According to DD-PBE0, O interstitial in amorphous In-Ga-O (In:Ga = 1:5) (at a site where it rests at charge 0 as a peroxide ion, with O bonded to Ga at 1.97 Å, Ga at 2.01 Å, and O bonded to Ga at 1.95 Å, In at 2.23 Å, Fermi level at the conduction band minimum, against ½O2) (remark: a learned potential made the glass; not checked against measurements, and a related check on crystals missed; a single hole may be bound too weakly; one site in one model) has an E$_{f}$ (q = -1) of -0.20 eV. At the rev-vdW-DF2 level, the reaction HI* → H* + I* on Mo(110) precovered with 2.3 acac per nm² (1.75 nm² cell, acac: acetylacetonate) (remark: the layer has a lower arrangement that the search missed; the saddle is mainly another motion than the bond's breaking) shows a length of the breaking I-H bond in the transition state of 1.70 angstrom, a magnitude of the TS imaginary frequency with the slab atoms held fixed of 522 cm-1, a q$_{Bader}$(ads) at the TS of -0.05 e and a zero-point energy correction to the forward activation energy of -0.02 eV. At the r²SCAN level, Ag substituting for Ir at the Σ3 (112)[1-10] symmetric tilt grain boundary in CsCl-type IrAl (substituting for Ir 1.4 Å from the boundary plane, one solute atom per 0.88 nm²) (remark: not checked against measurements) shows a segregation energy relative to a substitutional site in bulk IrAl (negative = favorable segregation) of -0.76 eV. According to HSE06, cobalt incorporated on the titanium sublattice in tetragonal strontium titanate (No. 140) (charge -1, spin 2, about C1 symmetry, nucleus: Ti with 6 O at 1.84 to 2.04 Å, 3.87 Å from the atom with the most spin, mean of 3 alike) (remark: the ground state is unsure; some of the distortion may be the host's own) has a net spin within the atom's Voronoi cell of 0.012 electrons, a s contribution to the site's PAW-sphere spin magnetisation of 0.002 electrons, a p-projected spin magnetization within the atom's PAW sphere of 0.003 electrons and a d contribution to the site's PAW-sphere spin magnetisation of 0.012 electrons.